{"compound": "zinc-blende GaAs", "space_group": "F-43m", "system": "Ga on As's site next to S on As's site, charge 0, spin 1/2, about C1 symmetry, nucleus: Ga with 1 Ga at 2.38 Å, 2 As at 2.47 to 2.49 Å and 1 S at 2.52 Å, 2.38 Å from the atom with the most spin", "method": "HSE", "remark": "sensitive to the k-mesh; the isotropic part lacks core polarization", "smallest-magnitude principal value of the ⁶⁹Ga hyperfine tensor [MHz]": -42.2, "⁶⁹Ga A-tensor eigenvalue of intermediate magnitude [MHz]": -57.9, "⁶⁹Ga A-tensor eigenvalue of largest magnitude [MHz]": -60.4}
{"compound": "wurtzite GaN", "space_group": "P63mc", "system": "Ca on Ga's site next to Cd on Ga's site, charge -1, spin 1/2, about Cs symmetry, nucleus: Ga with 4 N at 1.90 to 1.94 Å, 1.9 Å from the atom with the most spin, mean of 2 alike", "method": "HSE", "remark": "the isotropic part lacks core polarization", "smallest-magnitude principal value of the ⁶⁹Ga hyperfine tensor [MHz]": -91.5, "⁶⁹Ga A-tensor eigenvalue of intermediate magnitude [MHz]": -93.7, "⁶⁹Ga A-tensor eigenvalue of largest magnitude [MHz]": -96.1}
{"compound": "beta-Ga2O3", "system": "Mo_{Ga}, charge +1, spin 1, on the Ga site with 6 O at a mean 2.00 Å, about C1 symmetry, nucleus: Ga with 6 O at 1.92 to 2.12 Å, 3.12 Å from the atom with the most spin", "method": "HSE", "remark": "the isotropic part lacks core polarization", "smallest-magnitude principal value of the ⁶⁹Ga hyperfine tensor [MHz]": 63.7, "⁶⁹Ga A-tensor eigenvalue of intermediate magnitude [MHz]": 63.9, "⁶⁹Ga A-tensor eigenvalue of largest magnitude [MHz]": 67.9}
{"compound": "zincblende GaP", "space_group": "F-43m", "system": "Te_{P}-V_{Ga} associate, charge -1, spin 1/2, about Cs symmetry, nucleus: Ga with 4 P at 2.35 to 2.38 Å, 2.35 Å from the atom with the most spin, mean of 2 alike", "method": "HSE", "remark": "the isotropic part lacks core polarization", "smallest-magnitude principal value of the ⁶⁹Ga hyperfine tensor [MHz]": -46.0, "⁶⁹Ga A-tensor eigenvalue of intermediate magnitude [MHz]": -52.3, "⁶⁹Ga A-tensor eigenvalue of largest magnitude [MHz]": -55.6}
{"compound": "c-Si", "system": "Au_{Si}-Ga_{Si} associate, charge -1, spin 1/2, about Cs symmetry, nucleus: Ga with 3 Si at 2.39 Å and 1 Au at 2.65 Å, part of the defect, 3.89 Å from the atom with the most spin", "method": "HSE", "remark": "the isotropic part lacks core polarization", "smallest-magnitude principal value of the ⁶⁹Ga hyperfine tensor [MHz]": -18.2, "⁶⁹Ga A-tensor eigenvalue of intermediate magnitude [MHz]": -23.3, "⁶⁹Ga A-tensor eigenvalue of largest magnitude [MHz]": -30.1}